Relaxed structures from a DFT study of an ordered monolayer of the carboxylic acid C9H18O2 (R-COOH → RCOO* + H*, R = octyl, H* on a surface anion) on bare rutile TiO2(110)

They can include metastable forms, forms that only their symmetry keeps from distorting, and reference structures, such as a clean host or a free molecule. Many lattices were held, and may come from another functional. Learned potentials proposed many of the starting structures, and made any amorphous part.

A slab (18 C, 40 H, 30 O and 12 Ti atoms), relaxed in rev-vdW-DF2 with the first 18 atoms held:
100
Lattice="4.7614 3.4867 0 -3.8299 5.23 0 0 0 42" pbc="T T F"
H -3.136 5.734 1
H -0.756 7.477 1
H -0.01 4.998 1.433
H 2.371 6.741 1.433
O -1.346 6.812 1.391
O 1.035 8.555 1.391
O -1.915 2.615 2.001
O 0.466 4.358 2.001
Ti 0 0 3.27
Ti 2.381 1.743 3.27
O 0.441 1.895 3.27
Ti -0.725 3.487 3.27
O 2.821 3.639 3.27
O -1.89 5.078 3.27
Ti 1.656 5.23 3.27
O 0.491 6.821 3.27
O -1.915 2.615 4.538
O 0.466 4.358 4.538
O -3.799 5.221 5.308
O -1.431 6.957 5.307
O 2.422 4.196 6.532
Ti -0.237 7.835 6.532
O 0.042 2.454 6.551
Ti -1.899 2.604 6.638
Ti 0.485 4.345 6.556
O -1.453 4.501 6.57
Ti -2.618 6.091 6.562
O 0.921 6.24 6.553
O -1.423 6.979 7.863
O 0.939 8.705 7.863
O 0.515 4.343 8.535
O 2.849 6.07 8.549
O 0.459 1.889 9.784
O -1.855 5.05 9.755
Ti -3.788 5.22 9.805
Ti 1.651 5.191 9.842
Ti -1.419 6.964 9.8
Ti -0.665 3.498 9.887
O 2.861 3.615 9.937
O 0.514 6.819 9.912
O -1.884 2.607 11.135
O 0.479 4.356 11.075
O -3.5 5.406 11.848
O -1.68 6.753 11.823
H 2.813 5.81 12.108
C -2.604 6.104 12.433
H 0.505 4.539 12.561
O 0.475 4.469 13.597
O 2.6 5.291 13.614
C 1.175 1.02 13.933
H 0.514 1.894 14.103
C 1.624 4.766 14.176
H -1.644 6.529 14.274
H 0.596 8.234 14.275
H -2.511 4.195 14.599
C -3.197 5.053 14.712
H 2.296 3.429 15.634
C 1.699 4.362 15.627
H -0.225 3.383 15.814
H 2.319 5.111 16.147
C -3.372 5.409 16.191
H -0.205 1.061 16.267
C 0.382 4.126 16.361
H -0.211 5.058 16.375
H -2.398 5.728 16.613
H -0.099 7.371 16.579
H 1.536 6.925 17.076
C 0.821 7.769 17.052
H 1.237 2.718 17.758
C 0.644 3.653 17.79
H -1.24 2.643 18.13
H 1.28 4.397 18.309
H 3.623 3.825 18.452
C 0.501 8.204 18.482
C -0.614 3.415 18.62
H -1.224 4.337 18.644
H -0.997 6.69 18.86
H -3.34 5.107 18.961
H 0.627 6.25 19.407
C -0.088 7.093 19.35
H 0.339 2.067 20.01
C -0.289 2.977 20.047
H 2.639 5.392 20.449
H 0.334 3.757 20.528
H 2.671 3.163 20.698
C -0.445 7.552 20.764
C -1.514 2.705 20.916
H -2.158 3.604 20.941
H -1.951 6.026 21.161
H 0.46 7.959 21.255
C -1.042 6.442 21.627
H -0.328 5.614 21.759
H -0.466 1.435 22.316
C -1.155 2.299 22.347
H -1.319 6.809 22.629
H -0.591 3.122 22.824
H 1.829 4.59 22.758
C 2.385 5.438 23.195
H 1.69 6.291 23.262
H 2.668 5.156 24.221

A slab (18 C, 40 H, 30 O and 12 Ti atoms), relaxed in rev-vdW-DF2 with the first 18 atoms held:
100
Lattice="-6.2106 3.4867 0 -4.7614 -3.4867 0 0 0 42" pbc="T T F"
H -10.278 0.504 1
H -7.898 2.247 1
H -7.152 -0.232 1.433
H -4.771 1.511 1.433
O -8.488 1.582 1.391
O -6.107 3.325 1.391
O -6.676 -0.872 2.001
O -4.296 0.872 2.001
Ti -2.381 -1.743 3.27
O -4.321 -1.591 3.27
O -9.032 -0.152 3.27
Ti -5.486 0 3.27
Ti 0 0 3.27
O -1.94 0.152 3.27
O -6.651 1.591 3.27
Ti -3.105 1.743 3.27
O -6.676 -0.872 4.538
O -4.296 0.872 4.538
O -8.565 1.734 5.311
O -6.188 3.473 5.311
O -4.721 -1.035 6.542
Ti -6.659 -0.888 6.55
O -2.338 0.707 6.539
Ti -9.754 0.866 6.542
O -8.596 -0.731 6.552
Ti -4.276 0.863 6.626
O -6.221 1.01 6.562
Ti -7.374 2.603 6.567
O -10.947 0 7.871
O -8.577 1.734 7.878
O -6.67 -0.909 8.521
O -4.272 0.863 8.541
Ti -2.363 -1.729 9.835
Ti -10.922 -0.014 9.808
Ti -5.536 -0.032 9.796
O -1.923 0.15 9.806
O -6.617 1.572 9.779
O -4.282 -1.612 9.917
O -9.014 -0.15 9.926
Ti -3.066 1.72 9.9
O -6.653 -0.878 11.047
O -4.29 0.84 11.12
O -6.421 3.299 11.844
O -8.239 1.954 11.889
H -4.421 0.513 12.07
H -6.812 -0.874 12.498
C -7.323 2.64 12.467
O -6.9 -0.918 13.535
O -4.813 -0.007 13.519
C -1.117 -0.786 13.987
C -5.807 -0.457 14.112
H -1.924 -0.071 14.248
H -4.247 -2.866 14.255
H -7.679 1.718 14.348
H -5.197 2.424 14.302
C -5.994 3.113 14.636
C -5.875 -0.492 15.613
H -4.112 0.708 15.831
H -6.303 -1.461 15.922
H -6.625 0.26 15.918
H -3.822 -1.014 15.978
C -6.047 3.132 16.175
C -4.53 -0.218 16.261
H -9.006 0.831 16.437
H -5.324 -3.082 16.52
H -6.445 2.17 16.548
H -8.751 -0.902 16.575
C -9.452 -0.094 16.849
C -4.618 -0.103 17.774
H -5.303 0.72 18.044
H -2.796 1.034 17.97
H -2.578 -0.703 18.141
H -5.078 -1.018 18.196
C -9.526 0.022 18.378
C -3.254 0.128 18.412
H -7.687 1.146 18.64
H -3.996 -2.64 18.652
H -7.491 -0.593 18.816
H -5.232 2.596 18.795
C -8.171 0.242 19.06
C -3.315 0.269 19.929
H -6.259 -2.078 20.178
H -3.984 1.107 20.193
H -1.266 -0.331 20.254
H -3.794 -0.633 20.355
C -8.268 0.391 20.581
C -1.947 0.478 20.573
H -8.948 1.224 20.822
H -6.417 1.515 20.867
H -8.747 -0.509 21.008
H -6.236 -0.23 21.095
C -6.918 0.617 21.262
C -1.993 0.536 22.1
H -4.957 -1.747 22.402
H -7.029 0.749 22.35
H -2.695 1.331 22.414
H -2.417 -0.411 22.484
H -10.883 -0.015 22.459
C -5.385 -2.708 22.735
H -5.447 -2.679 23.834

A slab (18 C, 40 H, 30 O and 12 Ti atoms), relaxed in rev-vdW-DF2 with the first 18 atoms held:
100
Lattice="4.7614 3.4867 0 -3.8299 5.23 0 0 0 42" pbc="T T F"
H -3.136 5.734 1
H -0.756 7.477 1
H -0.01 4.998 1.433
H 2.371 6.741 1.433
O -1.346 6.812 1.391
O 1.035 8.555 1.391
O -1.915 2.615 2.001
O 0.466 4.358 2.001
Ti 0 0 3.27
Ti 2.381 1.743 3.27
O 0.441 1.895 3.27
Ti -0.725 3.487 3.27
O 2.821 3.639 3.27
O -1.89 5.078 3.27
Ti 1.656 5.23 3.27
O 0.491 6.821 3.27
O -1.915 2.615 4.538
O 0.466 4.358 4.538
O -3.808 5.218 5.32
O -1.433 6.956 5.316
O 2.41 4.182 6.536
Ti -2.61 6.088 6.549
Ti -0.24 7.825 6.55
O 0.058 2.461 6.552
Ti 0.482 4.356 6.55
O -1.467 4.496 6.567
O 0.931 6.252 6.553
Ti -1.889 2.589 6.66
O 4.738 3.506 7.882
O -1.408 6.932 7.887
O -1.87 2.558 8.54
O 0.492 4.4 8.521
Ti -0.613 3.499 9.807
Ti 4.726 3.495 9.777
O -1.924 5.028 9.837
Ti -1.413 6.865 9.836
O 0.492 1.904 9.85
O 2.798 3.599 9.913
Ti 1.653 5.195 9.937
O 0.54 6.845 9.888
O 0.472 4.358 11.038
O -1.884 2.671 11.16
H -2.023 3.405 11.834
O -0.145 0.284 11.873
O -1.339 6.691 11.89
H 2.525 2.93 12.424
C 3.885 4.234 12.773
C -1.08 5.797 12.842
O -1.581 4.666 12.91
O 2.664 3.786 12.984
H 0.457 2.288 13.389
H 0.745 6.73 13.409
C -0.39 1.722 13.801
C -0.143 6.308 13.918
H -1.195 2.436 14.038
H -0.646 7.173 14.387
H 0.922 4.543 14.571
H -3.083 5.383 14.781
C 0.274 5.323 15.004
C 0.012 0.927 15.061
H 3.882 3.879 15.438
H -0.619 4.809 15.404
H 1.876 6.6 15.712
H 1.446 2.371 15.808
C 1 6.064 16.132
C 0.585 1.786 16.184
H -0.168 2.528 16.512
H 0.33 6.855 16.526
H 2.202 4.45 16.938
H -2.059 5.416 17.022
C 1.46 5.19 17.296
C 1.026 0.927 17.371
H 0.162 0.335 17.731
H 0.603 4.6 17.676
H -1.855 3.122 18.063
H 2.462 2.334 18.169
C 2.06 6.004 18.445
C 1.615 1.721 18.535
H 1.306 6.734 18.8
H 0.862 2.44 18.91
H 3.311 4.446 19.28
H -0.975 5.356 19.308
C 2.537 5.159 19.626
C -1.737 6.067 19.686
H 1.699 4.536 19.993
H -2.579 5.442 20.043
H -0.835 3.13 20.407
H -0.316 7.477 20.495
C -1.666 2.502 20.781
C -1.154 6.854 20.859
H 2.318 6.695 21.128
H 1.915 2.334 21.233
H -0.389 0.956 21.646
H 0.102 5.261 21.667
C -1.179 1.659 21.959
C -0.673 5.968 22.008
H 2.76 4.549 22.389
H -1.502 5.374 22.426
H -0.767 2.29 22.763
H -0.243 6.567 22.826

A slab (18 C, 42 H, 43 O and 18 Ti atoms), relaxed in rev-vdW-DF2 with the first 27 atoms held:
121
Lattice="-8.5913 1.7433 0 1.4492 -6.9734 0 0 0 42" pbc="T T F"
H -6.449 -4.726 1
H -4.068 -2.983 1
H -1.687 -1.239 1
H -3.322 -5.462 1.433
H -0.941 -3.719 1.433
O -4.658 -3.648 1.391
O -2.277 -1.905 1.391
H -7.152 -0.232 1.433
O -8.488 1.582 1.391
O -0.466 -4.358 2.001
O -6.676 -0.872 2.001
O -4.296 0.872 2.001
O -5.202 -5.382 3.27
Ti -1.656 -5.23 3.27
O -2.821 -3.639 3.27
Ti -4.761 -3.487 3.27
Ti 0.725 -3.487 3.27
O -6.701 -3.335 3.27
O -0.441 -1.895 3.27
Ti -2.381 -1.743 3.27
O -4.321 -1.591 3.27
Ti -5.486 0 3.27
Ti 0 0 3.27
O -1.94 0.152 3.27
O -0.466 -4.358 4.538
O -6.676 -0.872 4.538
O -4.296 0.872 4.538
O -7.129 -5.227 5.313
O -4.748 -3.488 5.312
O -2.37 -1.741 5.31
Ti -5.941 -4.344 6.537
O -2.395 -4.208 6.542
O -0.014 -2.459 6.531
Ti -1.18 -0.887 6.535
O -6.227 1.02 6.542
O -0.894 -6.254 6.566
Ti -0.461 -4.365 6.607
O -7.104 -2.77 6.558
Ti -3.557 -2.62 6.568
O -4.728 -1.028 6.561
Ti -6.667 -0.859 6.579
Ti -4.288 0.87 6.61
O -4.738 -3.507 7.868
O -2.358 -1.752 7.864
O -8.57 1.731 7.885
O -2.865 -6.077 8.536
O -0.463 -4.308 8.535
O -6.704 -0.841 8.533
Ti 1.44 -6.942 9.789
O -2.795 -3.631 9.811
Ti -4.763 -3.48 9.812
O -6.683 -3.294 9.843
Ti -7.853 -1.696 9.767
Ti -2.386 -1.712 9.81
O -4.342 -1.571 9.769
O -1.954 0.159 9.831
Ti -1.735 -5.229 9.903
O -5.226 -5.349 9.96
O -0.456 -1.875 9.966
Ti -5.441 0.021 9.952
O -2.838 -6.094 11.085
O -6.703 -0.846 11.118
O -0.401 -4.422 11.15
H 0.117 -5.088 11.673
O -4.514 -3.225 11.843
O -2.689 -1.882 11.824
O 1.242 -6.676 11.863
H -7.178 -0.234 11.921
C -3.649 -2.483 12.425
C -8.377 1.469 12.93
O -7.65 0.43 12.97
H -5.227 -0.607 13.621
H -3.539 -0.091 13.591
H -0.173 -5.099 13.788
H -7.072 -2.829 13.767
C -3.793 -2.219 13.899
C -4.248 -0.761 14.11
C 1.258 -6.669 14.268
C 0.797 -5.213 14.306
H -4.515 -2.93 14.332
H -2.81 -2.376 14.379
H -0.986 -0.36 14.662
H -6.474 -5.074 14.944
H -4.245 -5.692 15.277
H -2.536 -5.245 15.252
H -0.738 -3.117 15.434
H -7.635 -0.887 15.375
C -4.344 -0.378 15.584
C -3.275 -5.882 15.777
C 0.659 -4.742 15.756
C 0.245 -3.28 15.919
H -5.086 -1.023 16.094
H -3.374 -0.574 16.083
H -0.069 -5.391 16.283
H -6.965 -3.154 16.275
H -2.972 -3.361 16.906
H -4.689 -3.779 16.974
H -1.172 -1.186 17.138
H -8.049 0.987 17.089
C -3.355 -5.465 17.246
C -3.708 -3.991 17.445
C 0.172 -2.866 17.39
C -0.192 -1.399 17.612
H -2.384 -5.675 17.737
H -5.55 0.878 17.769
H -0.56 -3.509 17.918
H -7.441 -1.326 17.87
H -3.393 -1.44 18.585
H -5.112 -1.878 18.687
H -7.044 -4.092 18.797
H -0.169 -6.29 18.861
C -3.751 -3.569 18.914
C -4.113 -2.096 19.103
C -0.246 -0.999 19.086
C 0.824 -6.506 19.291
H -2.766 -3.773 19.377
H -4.478 -4.204 19.454
H -0.969 -1.648 19.614
H -7.853 0.545 19.55
H -4.123 -1.81 20.166
H 0.791 -6.237 20.358

A slab (18 C, 42 H, 43 O and 18 Ti atoms), relaxed in rev-vdW-DF2 with the first 27 atoms held:
121
Lattice="7.142 5.2301 0 -3.8299 5.23 0 0 0 42" pbc="T T F"
H -3.136 5.734 1
H -0.756 7.477 1
H 1.625 9.221 1
H -0.01 4.998 1.433
H 2.371 6.741 1.433
O -1.346 6.812 1.391
H 4.751 8.485 1.433
O 1.035 8.555 1.391
O 3.415 10.299 1.391
O -1.915 2.615 2.001
O 0.466 4.358 2.001
O 2.846 6.102 2.001
Ti 0 0 3.27
Ti 2.381 1.743 3.27
O 0.441 1.895 3.27
Ti -0.725 3.487 3.27
Ti 4.761 3.487 3.27
O 2.821 3.639 3.27
O -1.89 5.078 3.27
Ti 1.656 5.23 3.27
O 5.202 5.382 3.27
O 0.491 6.821 3.27
Ti 4.037 6.973 3.27
O 2.871 8.565 3.27
O -1.915 2.615 4.538
O 0.466 4.358 4.538
O 2.846 6.102 4.538
O -3.813 5.212 5.306
O -1.424 6.964 5.301
O 0.957 8.709 5.315
O 0.04 2.456 6.543
O 2.426 4.199 6.536
O 4.798 5.939 6.544
Ti -2.625 6.091 6.51
Ti -1.904 2.602 6.615
Ti 0.478 4.345 6.58
O -1.459 4.499 6.565
Ti 2.867 6.088 6.58
O 0.927 6.245 6.553
Ti -0.228 7.839 6.558
O 3.302 7.986 6.563
Ti 2.133 9.568 6.576
O -1.428 6.97 7.846
O 0.007 0.01 7.854
O 0.948 8.703 7.891
O 0.511 4.348 8.529
O 5.229 7.808 8.547
O 2.873 6.084 8.552
O -1.864 5.045 9.737
Ti 1.713 5.199 9.731
O 0.469 1.914 9.794
Ti -3.805 5.2 9.781
Ti -1.426 6.926 9.758
Ti -0.75 3.409 9.869
O 2.818 3.612 9.896
O 5.227 5.369 9.902
O 0.496 6.802 9.89
O 2.902 8.571 9.879
Ti 0.946 8.701 9.883
Ti 4.1 6.978 10.004
O -1.882 2.628 11.099
O 2.821 6.1 11.142
O 0.46 4.395 11.151
H 0.059 5.043 11.767
O -3.552 5.427 11.807
O -1.657 6.671 11.827
O 0.971 8.695 11.836
H 2.295 6.475 11.983
C 1.17 0.882 12.409
C 0.887 8.018 12.931
O 1.466 6.91 13.106
H 0.68 3.228 13.455
H 4.413 5.451 13.529
H 2.855 3.487 13.6
H -0.807 2.325 13.766
C 1.004 1.123 13.883
C 3.876 3.41 14.014
C 0.239 2.447 14.101
H -3.378 5.513 14.333
H -1.83 6.42 14.346
C 4.338 4.815 14.429
H 5.351 4.76 14.871
H 0.021 7.961 14.882
H 2.355 5.46 14.969
H 3.792 7.501 14.996
H 0.013 4.995 15.122
C 3.359 5.429 15.429
H -1.479 4.133 15.541
C 0.298 2.899 15.558
C -0.409 4.23 15.805
H 1.356 2.989 15.868
C 3.733 6.839 15.882
H -0.143 2.118 16.208
H 3.279 4.77 16.318
H 4.743 6.831 16.337
H 1.728 7.439 16.404
H 3.223 9.494 16.55
H -0.545 6.818 16.854
C 2.727 7.41 16.881
C -0.274 4.709 17.25
H -2.037 5.967 17.276
C 3.077 8.803 17.405
H 0.799 4.793 17.505
C -0.962 6.044 17.528
H 2.633 6.716 17.74
H 4.879 4.198 17.788
H -0.688 3.938 17.93
H 4.049 8.764 17.935
H 6.347 6.25 18.087
C 2.007 9.373 18.337
H 2.739 3.409 18.595
C 6.185 5.521 18.898
C -0.811 6.51 18.976
H 1.251 2.556 19.058
C 2.334 2.618 19.249
H 0.265 6.583 19.22
H 1.839 8.666 19.171
H -0.033 0.254 19.498
H 5.381 5.913 19.542
H -1.224 5.735 19.65
H 2.474 2.943 20.292

A slab (18 C, 42 H, 43 O and 18 Ti atoms), relaxed in rev-vdW-DF2 with the first 27 atoms held:
121
Lattice="-8.5913 1.7433 0 1.4492 -6.9734 0 0 0 42" pbc="T T F"
H -6.449 -4.726 1
H -4.068 -2.983 1
H -1.687 -1.239 1
H -3.322 -5.462 1.433
H -0.941 -3.719 1.433
O -4.658 -3.648 1.391
O -2.277 -1.905 1.391
H -7.152 -0.232 1.433
O -8.488 1.582 1.391
O -0.466 -4.358 2.001
O -6.676 -0.872 2.001
O -4.296 0.872 2.001
O -5.202 -5.382 3.27
Ti -1.656 -5.23 3.27
O -2.821 -3.639 3.27
Ti -4.761 -3.487 3.27
Ti 0.725 -3.487 3.27
O -6.701 -3.335 3.27
O -0.441 -1.895 3.27
Ti -2.381 -1.743 3.27
O -4.321 -1.591 3.27
Ti -5.486 0 3.27
Ti 0 0 3.27
O -1.94 0.152 3.27
O -0.466 -4.358 4.538
O -6.676 -0.872 4.538
O -4.296 0.872 4.538
O -7.126 -5.231 5.311
O -4.74 -3.487 5.313
O -2.373 -1.75 5.314
Ti -5.925 -4.334 6.511
O -0.014 -2.461 6.537
Ti -1.184 -0.891 6.515
O -6.227 1.019 6.547
O -0.892 -6.26 6.56
Ti -0.456 -4.368 6.641
O -2.397 -4.21 6.553
O -7.1 -2.775 6.556
Ti -3.545 -2.621 6.594
O -4.727 -1.033 6.563
Ti -6.667 -0.861 6.583
Ti -4.285 0.863 6.614
O -4.745 -3.51 7.871
O -2.354 -1.746 7.872
O -8.574 1.728 7.881
O -2.852 -6.09 8.538
O -0.454 -4.329 8.543
O -6.704 -0.853 8.534
Ti 1.439 -6.949 9.732
O -2.79 -3.632 9.817
Ti -4.763 -3.492 9.814
Ti -7.83 -1.683 9.82
Ti -2.392 -1.728 9.825
O -4.332 -1.586 9.783
Ti -1.738 -5.252 9.895
O -6.687 -3.321 9.876
O -1.944 0.148 9.868
O -5.226 -5.36 9.953
O -0.46 -1.882 9.98
Ti -5.465 0 9.98
O -2.836 -6.101 11.095
O -6.693 -0.862 11.097
O -0.417 -4.413 11.171
H 0.077 -5.085 11.699
O -4.501 -3.274 11.837
O 1.253 -6.722 11.918
O -2.703 -1.891 11.878
H -7.328 -0.07 12.15
C -3.648 -2.538 12.447
O -7.705 0.343 13.044
C -8.461 1.404 12.971
H -5.946 -2.022 13.642
H -0.923 -6.456 13.709
H 0.028 -4.978 13.943
C -3.838 -2.402 13.937
H -4.987 -0.557 13.861
C -5.116 -1.592 14.23
C 1.125 -6.826 14.321
C -0.154 -5.989 14.352
H -3.941 -3.417 14.359
H -2.951 -1.923 14.382
H -6.619 -4.514 14.754
H -0.434 -0.745 14.958
H -2.737 -5.525 15.315
H -7.575 -1.19 15.34
H -1.804 -4.059 15.662
C -5.486 -1.586 15.713
H -6.626 0.249 15.693
C -0.658 -5.894 15.793
C -1.954 -5.11 15.98
C -6.77 -0.806 15.995
H -5.61 -2.631 16.061
H -2.255 0.053 16.183
H -4.653 -1.165 16.311
H 0.132 -5.445 16.429
H -4.527 -4.786 17.042
H -0.726 -2.241 17.027
C -2.43 -5.153 17.433
H -3.596 -3.33 17.421
H -8.391 0.961 17.406
C -7.229 -0.866 17.451
C -3.726 -4.393 17.701
H -7.369 -1.923 17.75
C 0.062 -1.843 17.698
H -4.01 0.763 17.736
H -1.632 -4.75 18.087
H -6.435 -0.467 18.111
H -2.54 -1.541 18.69
H -6.296 -4.094 18.785
C -0.436 -1.904 19.141
H -1.625 -0.073 19.101
C -4.182 -4.485 19.158
H -5.359 -2.65 19.227
C -1.746 -1.142 19.345
H -4.305 -5.55 19.431
C -5.48 -3.726 19.431
H -0.568 -2.962 19.436
H -3.38 -4.095 19.812
H -8.25 0.249 19.813
H -2.104 -1.211 20.384
H -5.806 -3.837 20.477

A slab (9 C, 22 H, 28 O and 12 Ti atoms), relaxed in rev-vdW-DF2 with the first 18 atoms held:
71
Lattice="4.7614 3.4867 0 -3.8299 5.23 0 0 0 42" pbc="T T F"
H -3.136 5.734 1
H -0.756 7.477 1
H -0.01 4.998 1.433
H 2.371 6.741 1.433
O -1.346 6.812 1.391
O 1.035 8.555 1.391
O -1.915 2.615 2.001
O 0.466 4.358 2.001
Ti 0 0 3.27
Ti 2.381 1.743 3.27
O 0.441 1.895 3.27
Ti -0.725 3.487 3.27
O 2.821 3.639 3.27
O -1.89 5.078 3.27
Ti 1.656 5.23 3.27
O 0.491 6.821 3.27
O -1.915 2.615 4.538
O 0.466 4.358 4.538
O -3.806 5.23 5.316
O -1.441 6.965 5.315
O 2.415 4.198 6.546
Ti 0.482 4.357 6.543
O 0.912 6.246 6.539
Ti -0.241 7.844 6.537
O 0.04 2.46 6.572
O -1.459 4.511 6.569
Ti -2.621 6.101 6.558
Ti -1.908 2.613 6.673
O -1.419 6.975 7.882
O 0.932 8.7 7.873
O 0.502 4.388 8.535
O 2.813 6.1 8.553
O 0.435 1.911 9.745
Ti 2.368 1.792 9.808
Ti -0.675 3.542 9.817
O -1.887 5.067 9.817
Ti -3.806 5.242 9.796
Ti 1.583 5.221 9.943
O 2.846 3.64 9.954
O 0.502 6.841 9.965
O 0.46 4.32 11.057
O -1.854 2.589 11.198
O 2.107 1.557 11.825
H -1.386 1.962 11.789
O 0.251 0.268 11.873
C -2.538 6.006 12.426
H -0.405 4.667 13.112
C -2.195 5.621 13.847
H -0.131 6.265 13.778
C -0.689 5.327 13.948
H -2.806 4.746 14.121
H 1.477 3.736 14.345
H 1.348 1.22 14.522
H 1.817 5.311 15.063
C 1.255 4.37 15.227
C -0.244 4.68 15.255
H -0.809 3.742 15.42
H 3.494 2.759 15.565
H -0.476 5.335 16.117
H 3.823 4.345 16.273
C 3.274 3.397 16.443
C 1.774 3.688 16.492
H 1.22 2.741 16.654
H 1.716 7.007 16.782
H 1.551 4.323 17.372
H -2.707 5.113 17.494
C 1.48 7.668 17.633
C -0.019 7.955 17.707
H -0.571 7.013 17.881
H 1.85 7.18 18.549
H 3.597 3.369 18.579

A slab (9 C, 22 H, 28 O and 12 Ti atoms), relaxed in rev-vdW-DF2 with the first 18 atoms held:
71
Lattice="-6.2106 3.4867 0 -4.7614 -3.4867 0 0 0 42" pbc="T T F"
H -10.278 0.504 1
H -7.898 2.247 1
H -7.152 -0.232 1.433
H -4.771 1.511 1.433
O -8.488 1.582 1.391
O -6.107 3.325 1.391
O -6.676 -0.872 2.001
O -4.296 0.872 2.001
Ti -2.381 -1.743 3.27
O -4.321 -1.591 3.27
O -9.032 -0.152 3.27
Ti -5.486 0 3.27
Ti 0 0 3.27
O -1.94 0.152 3.27
O -6.651 1.591 3.27
Ti -3.105 1.743 3.27
O -6.676 -0.872 4.538
O -4.296 0.872 4.538
O -10.961 -0.003 5.314
O -8.571 1.74 5.313
Ti -9.762 0.875 6.536
Ti -4.281 0.869 6.542
O -4.72 -1.028 6.561
O -8.61 -0.73 6.551
O -2.344 0.71 6.568
O -6.218 1.027 6.555
Ti -7.381 2.61 6.553
Ti -6.667 -0.872 6.683
O -10.944 -0.008 7.875
O -8.578 1.725 7.874
O -4.297 0.878 8.542
O -6.685 -0.839 8.555
Ti -4.794 -3.459 9.784
O -1.944 0.175 9.753
O -6.642 1.586 9.847
Ti -8.593 1.724 9.807
O -4.319 -1.605 9.918
Ti -5.445 0.074 9.891
Ti -3.163 1.705 9.889
O -9.03 -0.136 9.957
O -4.273 0.857 11.074
O -6.634 -0.913 11.199
H -6.137 -1.518 11.789
O -2.143 -1.504 11.817
O -0.391 -0.064 11.864
C -1.29 -0.777 12.432
H -9.444 -0.484 13.705
C -1.411 -0.763 13.935
H -2.416 -0.347 14.146
H -7.673 1.667 14.243
H -5.031 -2.46 14.37
C -0.337 -0.02 14.718
C -5.155 2.828 14.689
H -7.133 -0.426 14.81
H -5.248 1.729 14.797
C -7.593 -0.629 15.799
C -9.032 -0.112 15.812
H -0.681 0.029 15.768
H -9.024 0.994 15.762
H -7.598 -1.731 15.907
H -4.82 -0.315 15.936
H -9.495 -0.355 16.788
H -6.731 1.091 16.793
C -5.286 -0.516 16.919
C -6.73 -0.012 16.903
H -5.289 -1.615 17.032
H -7.196 -0.217 17.886
H -4.4 1.199 17.942
H -3.402 -0.273 18.003
C -4.438 0.101 18.03
H -4.853 -0.137 19.023

A slab (9 C, 22 H, 28 O and 12 Ti atoms), relaxed in rev-vdW-DF2 with the first 18 atoms held:
71
Lattice="4.7614 3.4867 0 -3.8299 5.23 0 0 0 42" pbc="T T F"
H -3.136 5.734 1
H -0.756 7.477 1
H -0.01 4.998 1.433
H 2.371 6.741 1.433
O -1.346 6.812 1.391
O 1.035 8.555 1.391
O -1.915 2.615 2.001
O 0.466 4.358 2.001
Ti 0 0 3.27
Ti 2.381 1.743 3.27
O 0.441 1.895 3.27
Ti -0.725 3.487 3.27
O 2.821 3.639 3.27
O -1.89 5.078 3.27
Ti 1.656 5.23 3.27
O 0.491 6.821 3.27
O -1.915 2.615 4.538
O 0.466 4.358 4.538
O -3.797 5.218 5.313
O -1.431 6.953 5.315
Ti -1.899 2.598 6.543
O 2.429 4.196 6.527
Ti -0.231 7.836 6.538
O 0.039 2.444 6.557
O -1.461 4.495 6.584
Ti -2.612 6.09 6.556
O 0.926 6.244 6.56
Ti 0.489 4.343 6.676
O -1.421 6.979 7.872
O 0.93 8.704 7.881
O 2.844 6.045 8.536
O 0.534 4.334 8.552
O -1.852 5.043 9.738
O 0.471 1.888 9.822
Ti -0.744 3.408 9.818
Ti -1.443 6.942 9.792
Ti 0.978 8.645 9.81
Ti 1.761 5.216 9.944
O 0.499 6.8 9.948
O 2.843 3.599 9.971
O -1.878 2.634 11.059
O 0.433 4.367 11.196
H -0.039 4.997 11.78
O -3.518 5.39 11.826
O -1.661 6.679 11.87
C 1.131 0.938 12.426
H -0.959 2.343 13.138
H 3.483 4.217 13.752
C 0.8 1.315 13.852
C -0.697 1.648 13.954
H 1.433 2.17 14.137
H 1.915 6.722 14.387
H -2.77 5.7 14.517
H 1.56 5.144 15.086
C -1.133 2.264 15.279
C 2.133 6.077 15.261
H -0.557 3.191 15.471
H -0.091 7.705 15.617
H -0.908 1.583 16.123
H -0.431 6.112 16.306
C 1.622 6.751 16.534
C 0.124 7.054 16.488
H -2.578 4.205 16.703
H 1.684 3.438 16.835
H 1.84 6.106 17.407
H 1.343 1.843 17.539
C 1.918 2.774 17.683
C -0.413 7.715 17.758
H 3.97 3.425 17.942
H 1.547 3.258 18.601
H -0.201 7.062 18.624
